## Si(100)(2×1)-Cl, one Cl per dimer atom, with F substituted for Cl at 3.4 nm⁻², one impact of a neutral 25 eV Ar atom, normal incidence, impact parameter 1.55 Å to F (1.5 Å above the top) and 1.89 Å to Si (at the top), slab at 0 K, depths below the host's highest atom, negative above it
r2SCAN molecular dynamics results
remark: one trajectory, not a mean
ΔE_pot at 38.6 fs: 3.24 eV
ΔE_pot at 45.5 fs: 6.05 eV
ΔE_pot at 65 fs: 13.01 eV
ΔE_pot at 84.9 fs: 14.68 eV
ΔE_pot at 251.6 fs: 15.07 eV
ΔE_pot at 374.5 fs: 8.98 eV

## an O vacancy near the interface of SiO2 on Si0.75Ge0.25(001) strained to Si, 5.7 Å into the amorphous SiO2 from interface 1, total charge 0, reaction: Si-Si + a free H atom → Si• + H-Si, or a bridge of H
r²SCAN results
remark: one path at one site in one model; the start is hardly a minimum; only H's modes are counted; not checked against measurements
zero-point vibrational energy (ZPVE) correction to the forward barrier height, with H: 0.003 eV
zero-point vibrational energy (ZPVE) correction to the forward barrier height, deuterium case: 0.002 eV
zero-point shift of the backward barrier, protium: -0.200 eV
ZPE(transition state) − ZPE(final state) for deuterium: -0.142 eV
ZPE correction to the reaction energy (H): 0.203 eV
ΔE_ZPE (reaction, D): 0.144 eV

## bilayer of GaSe-type Ga2SSe (Se-Ga-Ga-S from the bottom) on ZrS2 in AbC AbbA stacking, stacking listed bottom to top, anions in uppercase, layers strained to a common in-plane lattice constant
HSE06-D3(BJ) on r2SCAN+rVV10 geometries results
remark: not checked against measurements
electrostatic potential offset between vacuum plateaus (top minus bottom): -177.4 mV

## a-Ga-Zn-O (cation ratio Ga:Zn = 1:2), O atom (bonded to 1 Ga and 3 Zn; to 1 Ga and 2 Zn without the defect; 3.48 Å from the defect) at an O vacancy holding one H (charge -1; as H on metal; the missing O was bonded to 3 Ga; nearest metals Ga at 1.5 Å, Ga at 1.9 Å, Ga at 2.0 Å, Zn at 2.5 Å and Zn at 3.4 Å)
r²SCAN results
remark: not checked against measurements; a learned potential made the glass; it may ionize in a larger cell; metals trap two of the electrons, and in HSE06 such forms are almost never as stable as charge +1; without the cell's charged background, about 0.2 eV higher per unit of positive charge; with the core hole its sign may differ
O 1s binding energy shift in the initial-state approximation, relative to the O mean in the pristine film: -0.13 eV
O 1s binding energy shift in the initial-state approximation, relative to the same atom without the defect: 0.30 eV